When Au at the coincidence interface of Cu(111) with cubic (3C) SiC(111) terminated by Si (one solute atom per 0.72 nm², matched at 13:9 surface cells, rotated by 13.9°, SiC strained by -1.4% and -1.4%) is calculated with GGA-PBEsol (remark: the same calculation in r2SCAN missed its lab check; an idealized interface, with no sites tried inside the SiC; the conductor would break within itself first; includes a transfer of charge that parted faces wouldn't have), the Rice-Wang change in work of separation per solute atom, solute on the SiC fracture surface (negative if embrittling) is -0.38 eV.
When Sn at the Σ11 symmetric tilt grain boundary of bcc Mo with boundary plane (113) and tilt axis [1-10] (one solute atom per 0.99 nm²) is calculated with r²SCAN (remark: only its sign was checked against measurements), the Rice-Wang ΔW_sep per solute, most favorable free-surface site on either side of the fracture (< 0 embrittling) is -1.54 eV and the areal change in separation energy caused by the solute, for the most favorable site on either fracture surface is -0.25 J/m^2.
When Ti replacing Sc at the coincidence interface between Al3Sc(111) and Ru(0001) (one solute atom per 0.87 nm², matched at 3:13 surface cells, rotated by 16.1°, Ru strained by 2.7% and 2.7%) is calculated with RPBE (remark: the same calculation in r2SCAN missed its lab check; an idealized interface, with no sites tried inside the Ru; the conductor would break within itself first), the Rice-Wang change in work of separation per solute atom, solute on the Al3Sc fracture surface (negative if embrittling) is 0.11 eV.
When Cu substituting for Ti at the Σ13 (510)[001] symmetric tilt grain boundary in rock-salt TiN (one solute atom per 0.91 nm²) is calculated with RPBE (remark: not checked against measurements), the Rice-Wang ΔW_sep per solute, most favorable free-surface site on either side of the fracture (< 0 embrittling) is -0.62 eV.
When carbon incorporated interstitially at the coincidence phase boundary between (111)-oriented CoSi2 and (111)-oriented cubic (3C) SiC with each terminated by Si (one solute atom per 1.10 nm², matched at 9:13 surface cells, rotated by 13.9°, SiC strained by 1.5% and 1.5%) is calculated with r²SCAN (remark: this method missed its lab check; an idealized interface, with no sites tried inside the SiC; it's nearly two separate defects in one place; on the faces it's nearly two separate defects), the Rice-Wang change in work of separation per solute atom, solute on the CoSi2 fracture surface (negative if embrittling) is 0.71 eV and the ΔW_sep (solute on the CoSi2 fracture surface) is 0.10 J/m^2.
When Zn at the Σ7 (321)[-111] symmetric tilt grain boundary in fcc Ir (one solute atom per 0.83 nm²) is calculated with r²SCAN (remark: only its sign was checked against measurements), the Rice-Wang ΔW_sep per solute, most favorable free-surface site on either side of the fracture (< 0 embrittling) is -1.38 eV and the areal change in separation energy caused by the solute, for the most favorable site on either fracture surface is -0.27 J/m^2.
When Cl on Al sites at the coincidence-matched interface of N-terminated wurtzite AlN(000-1) with Al3Sc(111) (one solute atom per 1.16 nm², matched at 4:13 surface cells, rotated by 13.9°, AlN strained by 3.2% and 3.2%) is calculated with r²SCAN (remark: this method missed its lab check; an idealized interface, with no sites tried inside the AlN; the conductor would break within itself first; the fracture surfaces are metastable), the Rice-Wang change in work of separation per solute atom, solute on the Al3Sc fracture surface (negative if embrittling) is -2.04 eV and the ΔW_sep (solute on the Al3Sc fracture surface) is -0.28 J/m^2.
We ran rev-vdW-DF2 on S at the coincidence interface of Cu(111) with two sheets of 2H-MoS2 (one solute atom per 1.04 nm², matched at 19:12 surface cells, rotated by 6.6°, MoS2 strained by -0.2% and -0.2%) (remark: the same calculation in r2SCAN missed its lab check; an idealized interface, with no sites tried inside the MoS2) and found that its free-surface minus interface segregation energy per solute atom (Rice-Wang, negative = embrittling), with the solute on the Cu fracture surface is -0.97 eV.
When magnesium impurity at the (11-23)[1-100] symmetric tilt boundary in hexagonal close-packed ruthenium (one solute atom per 0.83 nm²) is calculated with r²SCAN (remark: only its sign was checked against measurements; the host has moments that may be an artifact), the Rice-Wang ΔW_sep per solute, most favorable free-surface site on either side of the fracture (< 0 embrittling) is -1.14 eV and the areal change in separation energy caused by the solute, for the most favorable site on either fracture surface is -0.22 J/m^2.
When substitutional Sb_Si at the coincidence-site interface of C54-structure TiSi2(001) with TiN(111) terminated by N (one solute atom per 1.38 nm², matched at 7:19 surface cells, rotated by 4.2°, TiN strained by -3.1% and -3.6%, with a the shortest axis and c the longest) is calculated with GGA-PBEsol (remark: the same calculation in r2SCAN missed its lab check; an idealized interface, with no sites tried inside the TiN; the conductor would break within itself first; the fracture surfaces are metastable), the Rice-Wang change in work of separation per solute atom, solute on the TiSi2 fracture surface (negative if embrittling) is -1.13 eV.
When Al_Si at the CoSi2(111)/Ru(0001) coincidence interface (Si-terminated CoSi2) (one solute atom per 0.86 nm², matched at 7:13 surface cells, rotated by 5.2°, Ru strained by 2% and 2%) is calculated with r²SCAN (remark: this method missed its lab check; an idealized interface, with no sites tried inside the Ru; the conductor would break within itself first), the free-surface minus interface segregation energy per solute atom (Rice-Wang, negative = embrittling), with the solute on the Ru fracture surface is 1.49 eV and the Δ(2γ_int), solute on the Ru fracture surface is 0.28 J/m^2.
When Ga at the coincidence interface of Cu(111) with Ti-terminated TiN(111) (one solute atom per 0.66 nm², matched at 4:3 surface cells, rotated by 30°, TiN strained by -2.4% and -2.4%) is calculated with GGA-PBEsol (remark: the same calculation in r2SCAN missed its lab check; an idealized interface, with no sites tried inside the TiN; the conductor would break within itself first), the free-surface minus interface segregation energy per solute atom (Rice-Wang, negative = embrittling), with the solute on the Cu fracture surface is -0.17 eV.